Calculated properties

Compound & Symmetry & Theory & Remark & Result & experiment \\
\hline
hexagonal NaYI3 & #188 & r2SCAN+rVV10, for the best-conducting or the mean polarisation & - & photon energy at which transitions between bands give an ε2 of 1 for the best-conducting or the mean polarisation 4.72 eV; energy of the lowest plasmon for the best-conducting or the mean polarisation 1.73 eV & - \\
beta-HgO$_{2}$ & - & r2SCAN+D4 & - & lowest optical vibration 6 cm⁻¹; highest vibration at Γ, with the longitudinal shift 850 cm⁻¹; total width of the hyperbolic ranges 148 cm⁻¹; lowest polar vibration 84 cm⁻¹ & - \\
ZrTiNb$_{2}$ & Fm-3m, no. 225 & r2SCAN meta-GGA & - & net moment 0.32 μB/atom & - \\
CuHgTeI & R3m & r2SCAN+rVV10 & - & density 6.83 g/cm³; energy above competing phases 91 meV/atom; cohesive energy 2.33 eV/atom & - \\
Sc3SnB & Pm-3m & DFT (PBEsol) & - & phonon-limited resistivity at 300 K 53.7 μΩ cm & - \\
MgAl$_{2}$As$_{2}$ & R-3m, no. 166 & HSE06 hybrid DFT & - & computed least direct gap 2.00 eV; density 3.54 g/cm³ & - \\
InMo6S8 & R-3 & r2SCAN+rVV10 & - & energy of formation -0.78 eV/atom & - \\
NiPS$_{4}$ & P-1, no. 2 & r2SCAN meta-GGA & - & largest atomic moment 0.76 μB; magnetisation 0.00 T & - \\
TmHg$_{2}$ & P6/mmm, no. 191 & r2SCAN meta-GGA & 4f moments left out & net moment 0.00 μB/atom & - \\
TaO2(ClO2) & P1 & r2SCAN+rVV10 & - & density 5.32 g/cm³; cohesive energy 5.15 eV/atom & - \\
M'-LuTaO4 & P2/c & DD-r2SCANH with spin-orbit coupling & - & computed band gap 6.64 eV & - \\
TcIr$_{4}$PtBe$_{4}$ & P4/mmm, no. 123 & DFT (PBEsol) & - & volume 11.4 Å³/atom & - \\
LiNiAl$_{2}$ & R-3m, no. 166 & r2SCAN meta-GGA & - & density 3.90 g/cm³; energy above competing phases 92 meV/atom; cohesive energy 3.74 eV/atom; states at Fermi level 0.27 per eV per atom & - \\
Cu2HgSiSe4 & I-42m & r2SCAN meta-GGA & - & density 6.19 g/cm³; energy above competing phases -4 meV/atom; cohesive energy 3.23 eV/atom & Cu2HgSiSe4 (wurtz-stannite, Pmn21): density = 6.248 g/cm³ (300 K, X-ray) \\
half-Heusler ZrRuSb & - & DFT (PBEsol) & - & logarithmic mean energy of the phonons that couple 15.4 meV; London penetration depth without defects 64 nm; coherence length without defects 40 nm; spread of the superconducting gap over the Fermi surface 29 %; product of λ and the phonons' mean square energy 232 meV² & - \\
Rb2KAu3As2 & R-3m & r2SCAN+rVV10 & - & volume 28.8 Å³/atom & - \\